According to r2SCAN, BaTiO3 (Amm2) (+1.12% shear strain between [100] and [001]) has a mean nearest-neighbour distance of 2.051 Å, a distance from barium to the closest atom in its first coordination shell of 2.771 Å and a d_max from Ba to its first coordination shell of 2.979 Å.
At the rVV10 level, GeSb2Te4 (R3m) (+3% uniaxial strain along [11-20], other dimensions held) shows a mean nearest-neighbour distance of 3.026 Å, a distance from tellurium to the closest atom in its first coordination shell of 2.875 Å and a d_max from Te to its first coordination shell of 3.412 Å.
According to HSE06+D3, 3R-WS2 (R3m) (+2.4% shear strain between [11-20] and [1-100]) has a mean nearest-neighbour distance of 2.381 Å, a distance from sulfur to the closest atom in its first coordination shell of 2.381 Å and a d_max from S to its first coordination shell of 2.401 Å.
At the r2SCAN level, Pb3O4 (Pbam) (+1.5% biaxial strain in the (100) plane, other dimensions held) shows a mean nearest-neighbour distance of 2.236 Å, a distance from oxygen to the closest atom in its first coordination shell of 2.167 Å and a d_max from O to its first coordination shell of 2.551 Å.
At the HSE06 level, SrO2 (Immm) (on the lattice of CaO2) shows a mean nearest-neighbour distance of 1.763 Å and an average Sr-site bond length (8 nearest neighbors) of 2.410 Å.
At the r2SCAN+D3(BJ) level, AgNCO (P2_1/m) (-4.5% uniaxial strain along [100], other dimensions held) shows a mean nearest-neighbour distance of 1.423 Å, a distance from silver to the closest atom in its first coordination shell of 2.119 Å and a d_max from Ag to its first coordination shell of 2.119 Å.
According to r2SCAN, SrTiSb (I4/mmm) (on the lattice of SrScSb) has a mean nearest-neighbour distance of 3.150 Å and an average Ti-site bond length (8 nearest neighbors) of 3.160 Å.
According to HSE06+D3, Te2P2Se (R-3m) (on the lattice of Te2As2Se) has a mean nearest-neighbour distance of 2.723 Å and an average P-site bond length (6 nearest neighbors) of 2.730 Å.
According to HSE06, SiO2 (C2) (-2.4% biaxial strain in the (010) plane, other dimensions held) has a mean nearest-neighbour distance of 1.606 Å, a distance from silicon to the closest atom in its first coordination shell of 1.602 Å and a d_max from Si to its first coordination shell of 1.612 Å.
At the r2SCAN+D3(BJ) level, PoTeSe4 (P2/m) (+3.6% shear strain between [100] and [010]) shows a mean nearest-neighbour distance of 2.827 Å, a distance from polonium to the closest atom in its first coordination shell of 2.866 Å and a d_max from Po to its first coordination shell of 2.888 Å.
At the r2SCAN level, ordered NbAs0.25P0.75 (C2) (+1.5% biaxial strain in the (001) plane, other dimensions held) shows a mean nearest-neighbour distance of 2.563 Å, a distance from phosphorus to the closest atom in its first coordination shell of 2.551 Å and a d_max from P to its first coordination shell of 2.616 Å.
At the r2SCAN level, Ni3Co (Pm-3m) (on the lattice of Ni3Sn) shows a mean nearest-neighbour distance of 2.608 Å and an average Co-site bond length (12 nearest neighbors) of 2.608 Å.
According to r2SCAN, NbFeNiSi2 (I-4m2) (on the lattice of ZrFeNiSi2) has a mean nearest-neighbour distance of 2.376 Å and an average Nb-site bond length (16 nearest neighbors) of 2.970 Å.
According to r2SCAN, ordered Ga0.5Al0.5As0.25Sb0.75 (P3m1) (+2% biaxial strain in the (11-20) plane, other dimensions held) has a mean nearest-neighbour distance of 2.617 Å, a distance from aluminum to the closest atom in its first coordination shell of 2.662 Å and a d_max from Al to its first coordination shell of 2.725 Å.
According to r2SCAN, Ca2Ta2O7 (P-1) (on the lattice of Ca2V2O7) has a mean nearest-neighbour distance of 1.905 Å and a first-shell ⟨d⟩ at the Ta site of 1.876 Å.
According to r2SCAN, MgCd2Hg2Te5 (R3m) (+2% biaxial strain in the (0001) plane, other dimensions held) has a mean nearest-neighbour distance of 2.862 Å, a distance from tellurium to the closest atom in its first coordination shell of 2.832 Å and a d_max from Te to its first coordination shell of 2.885 Å.